DFT results

crystal, space group, theory, calculated band gap [eV]
K3CmSi2O7, "P63/mmc, no. 194", HSE06, 4.6